When the (1 1 0) fault in CsCl-type OsAl whose displacement vector moved from the antiphase value 1/2[1 -1 1] to roughly [0.65 -0.65 0.5] is calculated with LAK + Landauer transport (remark: the same calculation in r2SCAN missed its lab check on pure metals' clean boundaries; it slid to another displacement vector as it relaxed), the specific resistance is 1.55 fΩ m², the mean electron reflection probability is 67.5 % and the Landauer conductance per area is 0.4362 ×10¹⁵ S/m². We ran LAK + Landauer transport on the (31-42) twin boundary in WC-type WC (remark: the same calculation in r2SCAN missed its lab check on pure metals' clean boundaries) and found that its specific resistance is 7.55 fΩ m², its mean electron reflection probability is 61.0 % and its Landauer conductance per area is 0.08084 ×10¹⁵ S/m². We ran LAK + Landauer transport on the Σ43 (335)[1-10] symmetric tilt grain boundary in rock-salt HfN (remark: the same calculation in r2SCAN missed its lab check on pure metals' clean boundaries) and found that its specific resistance is 2.75 fΩ m², its mean electron reflection probability is 76.1 % and its Landauer conductance per area is 0.2768 ×10¹⁵ S/m². We ran r²SCAN + Landauer transport on the Σ17 (223)[1-10] symmetric tilt grain boundary in rock-salt TaC (remark: this method missed its lab check on pure metals' clean boundaries; may not be converged) and found that its specific resistance is 1.25 fΩ m², its mean electron reflection probability is 58.5 % and its Landauer conductance per area is 0.4692 ×10¹⁵ S/m².